Calculated properties

Within DFT (PBE), neutral v_S (next to 2 Nb and 1 Sn) in monoclinic NbSnS4 (#10) (cell size N_atoms = 24) is found to have an electronic DOS in a window of about ±0.4 eV centered on the Fermi energy of 0.338 states/eV per atom.
Neutral B_i in monoclinic HfTiGeSi3 (#5) (cell size N_atoms = 36) was studied in r2SCAN+SOC, where its electronic DOS in a window of about ±0.4 eV centered on the Fermi energy equals 0.273 states/eV per atom.
A neutral Ni vacancy in RuNi2AgAl4 (R-3m) (32-atom cell) was studied in rSCAN, where its electronic DOS in a window of about ±0.4 eV centered on the Fermi energy equals 0.303 states/eV per atom.
Cu_Mn in tetragonal Mn2AgAl (#123) (doped with 25% copper) was studied in DFT (PBEsol) (remark: not the ground state), where its electronic DOS in a window of about ±0.4 eV centered on the Fermi energy equals 0.713 states/eV per atom, its spin polarization P close to the Fermi level equals -42.79 %, its net spin magnetization integrated over the cell equals 8.634 μB and its largest single-site spin moment (m_max) equals 3.122 μB.
orthorhombic ordered Mg2.5Zn0.5Al (#38) was studied in DFT (PBEsol), where its electronic DOS in a window of about ±0.4 eV centered on the Fermi energy equals 0.398 states/eV per atom.
trigonal Ti2ZrCN2 (#156) was studied in WC, where its electronic DOS in a window of about ±0.4 eV centered on the Fermi energy equals 0.364 states/eV per atom.
Within r2SCAN+rVV10, Pb_Tl in cubic Li3TlTe3 (#221) (substitution level 1/8) (remark: doubtful) is found to have an electronic DOS in a window of about ±0.4 eV centered on the Fermi energy of 0.348 states/eV per atom.
Within DFT (PBEsol), Mn substituting for Fe in FeNiB2 (Pmn21) (25% Mn) is found to have an electronic DOS in a window of about ±0.4 eV centered on the Fermi energy of 0.529 states/eV per atom, a spin polarization P close to the Fermi level of -25.73 %, a net spin magnetization integrated over the cell of 2.823 μB and a largest single-site spin moment (m_max) of 1.168 μB.
rhombohedral CdSnPBi (#160) was studied in r2SCAN meta-GGA, where its electronic DOS in a window of about ±0.4 eV centered on the Fermi energy equals 0.056 states/eV per atom.
Within DFT (PBEsol), rhombohedral Sc4IrCuZn2 (#166) (remark: doubtful: the average over energy may be far from the value at the Fermi level itself, and can even change the other way) is found to have an electronic DOS in a window of about ±0.4 eV centered on the Fermi energy of 0.659 states/eV per atom.
Within DFT-LDA, Ag_Au (next to 2 Au, 3 In and 4 Sn) in orthorhombic Au4In3Sn (#25) (doped with 25% silver) is found to have an electronic DOS in a window of about ±0.4 eV centered on the Fermi energy of 0.350 states/eV per atom.
P_Ge in tetragonal ordered Si1.5Ge0.5C (#119) (substitution level 1/5) was studied in r2SCAN+rVV10, where its electronic DOS in a window of about ±0.4 eV centered on the Fermi energy equals 0.102 states/eV per atom.
Zn_In (site 8 of 8) in monoclinic In8N7As (#8) (doped with 12.5% zinc) was studied in PBE+rVV10L (remark: doubtful), where its electronic DOS in a window of about ±0.4 eV centered on the Fermi energy equals 0.164 states/eV per atom.
Within DFT (PBE), Cd_Bi in Laves phase CsBi2 (substitution level 1/16) (remark: doubtful) is found to have an electronic DOS in a window of about ±0.4 eV centered on the Fermi energy of 0.396 states/eV per atom.
Within r2SCAN meta-GGA, a neutral Mo-on-Al antisite (next to 8 Al, 2 Mo and 2 Ti) in TiMoAl6 (C2/m) (24-atom cell) is found to have an electronic DOS in a window of about ±0.4 eV centered on the Fermi energy of 0.382 states/eV per atom.
Sc_Zr (site 1 of 2) in trigonal Hf3Zr2S5Te5 (#156) (doped with 16.7% scandium) was studied in PBE+D3(BJ), where its electronic DOS in a window of about ±0.4 eV centered on the Fermi energy equals 0.249 states/eV per atom.
Zn_Al (site 2 of 2) in orthorhombic NbAl (#65) (doped with 16.7% zinc) was studied in SCAN, where its electronic DOS in a window of about ±0.4 eV centered on the Fermi energy equals 0.475 states/eV per atom.
Within r2SCAN+D3(BJ)-ATM, trigonal SnPt3S2Se6 (#156) is found to have an electronic DOS in a window of about ±0.4 eV centered on the Fermi energy of 0.117 states/eV per atom.
Within optB86b-vdW, Ti_Zr in trigonal ZrTa2C3 (#164) (substitution level 1/4) is found to have an electronic DOS in a window of about ±0.4 eV centered on the Fermi energy of 0.314 states/eV per atom.
rhombohedral ordered Sn0.125Ge0.625Si0.25 (#160) was studied in DFT-LDA, where its electronic DOS in a window of about ±0.4 eV centered on the Fermi energy equals 0.042 states/eV per atom.
Within DFT (PBEsol), B_C in Ti2CSn MAX phase (#194) (+1.6% biaxial strain in the (0001) plane (indexed on the ordered cell), 25% B doping) is found to have an electronic DOS in a window of about ±0.4 eV centered on the Fermi energy of 0.448 states/eV per atom.
Within DFT (PBEsol), Si_Al (site 1 of 2) in trigonal Ta3Mo3Al2C4 (#156) (doped with 16.7% silicon) is found to have an electronic DOS in a window of about ±0.4 eV centered on the Fermi energy of 0.478 states/eV per atom.
Within DFT (PBE), PtNi2 (P-3m1) (under -3% of biaxial strain in the (0001) plane ({111} on the underlying cubic axes)) is found to have an electronic DOS in a window of about ±0.4 eV centered on the Fermi energy of 1.390 states/eV per atom, a spin polarization P close to the Fermi level of -62.59 % and a largest single-site spin moment (m_max) of 0.771 μB.
Neutral Ta_Hf in trigonal HfTaNbC3 (#156) (cell size N_atoms = 24) was studied in DFT-LDA, where its electronic DOS in a window of about ±0.4 eV centered on the Fermi energy equals 0.315 states/eV per atom.
S substituting for N (site 3 of 3) in HfTi4N5 (R-3m) (5% S) was studied in DFT (PBEsol), where its electronic DOS in a window of about ±0.4 eV centered on the Fermi energy equals 0.396 states/eV per atom.
Within DFT (PBE), hexagonal Ni7Si4 (#187) (remark: doubtful: the average over energy may be far from the value at the Fermi level itself, and can even change the other way) is found to have an electronic DOS in a window of about ±0.4 eV centered on the Fermi energy of 0.502 states/eV per atom.
Within DFT (PBEsol), hexagonal Hf3Ti2Ga3 (#193) is found to have an electronic DOS in a window of about ±0.4 eV centered on the Fermi energy of 0.867 states/eV per atom, a spin polarization P close to the Fermi level of -4.53 % and a largest single-site spin moment (m_max) of 0.206 μB.
CaF2-type CoSi2 was studied in revPBE, where its electronic DOS in a window of about ±0.4 eV centered on the Fermi energy equals 0.345 states/eV per atom.
Within DFT (PBEsol), rhombohedral MoO3 (#166) (remark: doubtful) is found to have an electronic DOS in a window of about ±0.4 eV centered on the Fermi energy of 0.199 states/eV per atom.
In_Al (site 1 of 2) in C14 ZrAl2 (#194) (substitution level 1/24) was studied in DFT (PBEsol), where its electronic DOS in a window of about ±0.4 eV centered on the Fermi energy equals 0.380 states/eV per atom.
Cu substituting for Pd in LaPd2As2 (I4/mmm) (1 in 10) was studied in DFT-LDA, where its electronic DOS in a window of about ±0.4 eV centered on the Fermi energy equals 0.351 states/eV per atom.
Within DFT (PBE), B2 RuAl is found to have an electronic DOS in a window of about ±0.4 eV centered on the Fermi energy of 0.754 states/eV per atom.